Calculated properties

formula; space group; system; method; remark; result
CoRhSe4Ti; #8; -; r2SCAN; may be too low, without LO-TO splitting; highest phonon frequency ω_max 326 cm^-1
Ga2SiTe; #122; -; r2SCAN+rVV10; -; "phonon free energy Fph(50 K) 34 meV per atom; phonon free energy Fph(100 K) 30 meV per atom; phonon free energy Fph(200 K) 10 meV per atom; phonon free energy Fph(298 K) -20 meV per atom; phonon free energy Fph(600 K) -155 meV per atom; phonon free energy Fph(1000 K) -392 meV per atom"
O14RhSi2Sr8; #5; -; r2SCAN; -; "mean vibrational wavenumber of the Sr sublattice 140 cm^-1; mean vibrational wavenumber of the Rh sublattice 251 cm^-1; mean vibrational wavenumber of the Si sublattice 592 cm^-1; mean vibrational wavenumber of the O sublattice 407 cm^-1"
LaPt; Cmcm; -; r2SCAN; -; "temperature coefficient of resistance (TCR) at 300 K 0.34 % per K; specific electrical resistance at 77 K 4.0 μΩ·cm; 8 nm wire resistivity at 300 K along the best of three axes 22 μΩ·cm; electronic mean free path λ at T = 300 K weighted by contribution to the current 6.5 nm; τ_Drude (300 K) 9.4 fs; electronic part of the thermal conductivity at 300 K derived from the electrical resistivity via the W–F law 40 W/m-K"
Ge2LaPt; #63; -; r2SCAN; -; "root-mean-square displacement of La along one axis at 0 K 0.036 angstrom; root-mean-square displacement of Pt along one axis at 0 K 0.031 angstrom; root-mean-square displacement of Ge along one axis at 0 K 0.042 angstrom"
monoclinic O3W; #14; negative charge carriers (e⁻); r2SCAN + SOC; -; "thermopower at 600 K for a doping level of 1e+18 cm⁻³ -606 uV/K; thermopower at 600 K for a doping level of 1e+19 cm⁻³ -408 uV/K; thermopower at 600 K for a doping level of 1e+20 cm⁻³ -215 uV/K; thermopower at 600 K for a doping level of 1e+21 cm⁻³ -58 uV/K"
PbS; Pnma; holes; PBEsol on HSE06 bands + SOC; -; high-energy cut-off of the phonon spectrum 31 meV
LaMnS3; #62; -; r2SCAN; has imaginary modes; lowest phonon frequency ω_min (imaginary shown as negative) -92 cm^-1